Calculated properties

Q: What does GGA-PBE give for GeSi3 [P3m1]?
A: The ΔE_mix vs. P63/mmc Si and P63/mmc Ge is 18.81 meV atom⁻¹.

Q: What does GFN1-xTB (tight binding) give for GeSi [Cmc21]?
A: The ΔE_mix vs. P63/mmc Si and P63/mmc Ge is -49.60 meV atom⁻¹.